Calculated properties

We ran PBEsol ΔSCF on r²SCAN+rVV10 geometries on a surface Hf atom (bonded to 5 O, and to N of the adsorbate; 1.1 Å below the adsorbate-free surface's top heavy atom) beside the adsorbed product of the step Hf(NMe2)3* → Hf(NMe2)2* + NMe2* (earlier: Hf(NMe2)4 dissociates at its bond to NMe2) on bare monoclinic-phase HfO₂ (1̄11) substrate (coverage 0.76 per nm²) (remark: its lab check passed, but had no case like this; its calibration, in a metal, may not carry over; the product may have lower forms; less sure for a transition metal in a compound) and found that its Hf 4f7/2 core ionization energy (relative to the vacuum level of the surface with no adsorbate, calibrated using one experimental peak) is 21.21 eV. When the etch step (*Ge)GeH2F + H2O(g) → *GeH + GeH2F(OH)(g) (H2O breaking the last Ge-Ge back bond) on Ge(111) with a single hydrogen atom chemisorbed on each first-layer germanium atom (1.25 nm² cell) is calculated with r²SCAN+rVV10, the zero-point vibrational energy (ZPVE) correction to the barrier height from the adsorbed state is -0.08 eV, the ΔZPE (separated reactants → TS) is 0.01 eV, the change in zero-point energy upon adsorption, before reaction is 0.08 eV and the ΔE_ZPE (separated reactants → separated products) is -0.02 eV. We ran r²SCAN with HSE06 band edges on scandium replacing aluminum in Al₃YN₄ (space group Cm, #8) (an ordered alloy, on the 2a site with 4 N neighbours at a mean 1.95 Å, with the pure elements as reservoirs) (remark: not checked against measurements) and found that its formation energy (EF = Eg/2) is -0.96 eV and its stable charge state q at midgap EF is 0.00 e. When the decomposition of adsorbed SiH₂Cl₂ to adsorbed SiHCl₂ and adsorbed H on silicon-terminated Mo₃Si(110) with 8.9 preadsorbed silicon atoms per square nanometer (1.35 nm² cell) is calculated with RPBE//rev-vdW-DF2 (remark: it binds differently on the clean surface), the TS energy shift, covered minus clean surface, gas-referenced is 1.45 eV. When the aqueous oxidation of the Ge-Si bond of Ge(SiH3)2(OH)-SiH3 (a cluster model of SiGe) by H2O2 with HCl (3 further explicit waters, etchant at 1 mol/L, its parts already together, multistep oxidation) is calculated with r²SCAN-D4/SMD//B3LYP-D4 (remark: this method missed its lab check), the G_rel of the reactant complex (RC) at 25 °C, with the infinitely separated reactants set to zero is 8.0 kJ mol⁻¹, the Gibbs energy of activation for TS1 measured from the separated reactants (Si-O formation and H transfer, 25 °C) is 64.7 kJ mol⁻¹, the relative Gibbs free energy of Int1 (bond unbroken, 25 °C, separated reactants = 0) is 54.5 kJ mol⁻¹, the G_rel(TS2) at 25 °C (Ge–Si bond rupture, isolated reactants = 0) is 68.8 kJ mol⁻¹, the ΔG(separated reactants → intermediate 2) at 25 °C (bond cleavage with no replacement) is 48.8 kJ mol⁻¹ and the Gibbs energy of the third transition state relative to the separated reactants (Ge-O forms, O-O breaks and 2 H transfers, 25 °C) is 58.8 kJ/mol. When the gas-phase dissociation La(NMe2)2(OH) → La(NMe2)(OH) + NMe2 is calculated with ωB97M-V//ωB97X-D3(BJ) (remark: not checked against measurements), the ΔE_diss(0 K) is 3.41 eV. When an ordered monolayer of the phosphonic acid C12H11O3P (R-PO(OH)2 → RPO3H* + H*, R = biphenyl-4-yl, H* on a surface anion) on unpassivated (110) face of rutile-structured SnO₂ is calculated with r²SCAN+rVV10 on rev-vdW-DF2 geometries (remark: this kind of calculation missed its lab check; sensitive to the slab's thickness; at one density or more, not every molecule is bonded to the surface; at one density or more, protons moved, so the layer isn't quite the equation's product; at one density or more, a proton has passed between the heads, so the equation gives their average form), the coverage Γ of lowest E per molecule (tested at 2.33, 3.11 and 4.66) is 2.33 molecules/nm². We ran PW6B95-D3(BJ)//ωB97X-D3(BJ) on the encounter complex for gas-phase conversion of RhH₂Cl and SiH₄ into RhH₃ and SiH₃Cl by ligand exchange (singlet) (remark: not checked against measurements) and found that its H_rel (298 K, separated reactants as zero) is -130.0 kJ mol⁻¹. When lanthanum diffusion via vacancies in AlOs (space group Pm3̄m, #221) (on Al's site, paired with a vacancy of Al) is calculated with RPBE on r²SCAN geometries (remark: not checked against measurements; in the lowest pair an atom of Os has filled the Al vacancy and left its own site empty), the solute–vacancy binding energy (positive = attractive) is 1.32 eV. We ran HSE06-D3(BJ)//r²SCAN+rVV10 on the reaction O-H* + MgCp2 → O-Mg(C5H5)* + CpH (first ligand exchange) on hydroxylated bixbyite In₂O₃(111) (3.4 bridging OH nm⁻²) (1.78 nm² cell) (remark: not checked against measurements) and found that its precursor-state adsorption energy before reaction (negative = bound) is -1.85 eV, its reaction energy ΔE, separated reactants → separated products is -1.14 eV, its pre-desorption reaction energy, from separated reactants to adsorbed products is -1.85 eV and its desorption energy of the volatile product is 0.71 eV. When the gas-phase reaction SiH₂Br₂ + H₂ → SiH₃Br + HBr is calculated with ωB97M-V//ωB97X-D3(BJ), the ΔH of reaction at 298 K is 74.6 kJ mol⁻¹, the free enthalpy of reaction ΔrG at 100 °C and 1 bar is 66.9 kJ mol⁻¹, the free enthalpy of reaction ΔrG at 200 °C and 1 bar is 65.0 kJ mol⁻¹, the free enthalpy of reaction ΔrG at 300 °C and 1 bar is 63.4 kJ mol⁻¹ and the free enthalpy of reaction ΔrG at 400 °C and 1 bar is 61.9 kJ mol⁻¹. We ran rev-vdW-DF2 on the band of the scissor of OH2 bonded to La (one mode per cell) at the reacting site after the step La-O-H* + Hf(NMe2)4 → La-O-Hf(NMe2)3* + HNMe2 (earlier: LaCp3 binds at O-H and loses Cp as CpH, then H2O replaces the grafted group's Cp with OH, releasing CpH (twice)) on α-cristobalite SiO2(101) with 4.9 single silanols per nm² (1.6 nm² cell) (remark: not checked against measurements; other bonds also changed, which the equation doesn't show; the product may have lower forms) and found that its per-cell infrared absorption intensity for light polarized normal to the surface is 8.0 km/mol. We ran r²SCAN+rVV10 on one Cl atom on free-standing graphene with a divacancy whose 4 rim atoms are replaced by O (at the transition state for passing through) (remark: bonds of the sheet break open) and found that its max. harmonic vib. freq. of the guest (frozen host) is 419 cm-1, its harmonic wavenumber ν̃ of the 2nd highest guest mode (rigid membrane) is 211 cm-1 and its harmonic vib. freq. of the guest (3rd highest, fixed host) is 122 cm-1. When an O atom (bonded to 2 Si at 1.60 to 1.70 Å with an angle of 155°; 3.1 Å from the defect's centre; 1.0 Å into the amorphous SiO2 from the interface at the Si face (0001) of 4H-SiC) at an O vacancy with added F (charge -1; 0.8 Å into the amorphous SiO2 from the interface at the Si face (0001) of 4H-SiC) in a stack of SiO₂ on polar 4H-SiC surfaces is calculated with HSE06 ΔSCF (remark: atoms' shifts narrowly missed their lab check; one small model of the interface; the passivant doesn't stay bonded at the defect), the change in the same atom's O 1s binding energy on introducing the defect is -1.22 eV. We ran PBEsol on HSE06 geometries on vanadium replacing silicon next to interstitial hydrogen in 4H-SiC (4H polytype, charge 0, spin 1, on the quasi-cubic site of Si, about Cs symmetry, nucleus: Si with 4 C at 1.84 to 1.90 Å, 3.15 Å from the atom with the most spin, mean of 2 alike) and found that its Voronoi spin population of the atom is 0.009 electrons. When the gas-phase dissociative ionization e⁻ + TeMe(OtBu) → TeMe + OtBu⁺ (rearranged) + 2 e⁻ is calculated with ωB97M-V//ωB97X-D3(BJ) (remark: not checked against measurements), the 0 K thermochemical threshold energy is 7.98 eV. We ran RPBE//rev-vdW-DF2 on IrF₆(ads) on (Al,Ir)-terminated IrAl(110) with H preadsorbed at 7.8 nm⁻² (1.02 nm² cell) (remark: the same calculation in rev-vdW-DF2 missed its lab check on clean surfaces; the layer rearranges into a higher form than its reference, and a lower one may exist; an adsorbed state may be short-lived) and found that its ΔE_ads (negative for stable adsorption) is -2.70 eV. When an In atom (bonded to 5 O; 3.66 Å from the defect) at an O vacancy holding two H (charge +2; as one H on metal and a hydroxyl; the missing O was bonded to 2 In and 2 Zn; nearest metals In at 1.9 Å, Zn at 2.1 Å, Zn at 2.2 Å, In at 2.6 Å and Zn at 3.7 Å) in amorphous mixed oxide of indium, gallium and zinc in the atomic proportions 5:1:3 is calculated with HSE06 on r²SCAN geometries (remark: such values missed their lab check, which had only other elements; a learned potential made the glass), the ¹¹⁵In NMR quadrupolar coupling parameter C_Q is -151 MHz. We ran r²SCAN on HfO₂/GaN(0001) interface with a nearby oxygen vacancy (3.7 Å into the amorphous HfO2 from interface 1, the Ga face, (0001), of GaN against HfO2, at a site bonded to 3 Hf) (remark: one site in one model; one charge is only metastable; the glass itself may hold the carrier; not converged with the cell's size; the same calculation in HSE06 missed its lab check) and found that its E(+1/0) − EV, with EV of GaN is 2.98 eV. We ran ωB97X-D3(BJ) on gaseous B(CH3)(OH)2 and found that its dipole moment μ is 1.54 D. We ran HSE on O vacancy in the vicinity of the a-In₂O₃/a-HfO₂ interface (3.7 Å into the amorphous In2O3 from interface 1, at a site bonded to 3 In) (remark: one site in one model; a lower structure may be missing; this method missed its lab check) and found that its effective Hubbard correlation energy U of the defect at charge +1 is -0.78 eV. We ran ωB97X-D3(BJ) on the gas-phase ligand exchange TaHI4 + AlH3 → TaH2I3 + AlH2I and found that its r_Ta–H (new bond in product 1) is 1.74 Å, its Mayer's bond order for the new tantalum-hydrogen bond in the first-listed product is 0.97, its Hirshfeld partial charge on the Ta atom of the first product is 0.38 e, its newly formed Al–I bond distance in product 2 is 2.45 Å, its MBO of the newly formed Al–I bond in product 2 is 1.20 and its Hirshfeld atomic charge of Al in the second reaction product is 0.46 e. We ran rev-vdW-DF2 on an ordered monolayer of the carboxylic acid C12H25NO2 (R-COOH → RCOO* + ½ H2, R = 11-aminoundecyl) on pristine (111) facet of Ag (4.63 molecules per nm², 1 per cell) (remark: this kind of calculation missed its lab check; such changes were mostly too negative) and found that its work-function modification Δϕ due to the coating is -0.47 eV. When Se on Si's site next to Te on Si's site in diamond cubic Si (space group Fd-3m) (charge +1, spin 1/2, about C3v symmetry, nucleus: Si with 3 Si at 2.33 to 2.34 Å and 1 Se at 2.41 Å, with the most spin, mean of 3 alike) is calculated with DD-PBE0 on HSE06 geometries (remark: probably depends on the cell's size; sensitive to the k-mesh), the Voronoi spin population of the atom is 0.091 electrons.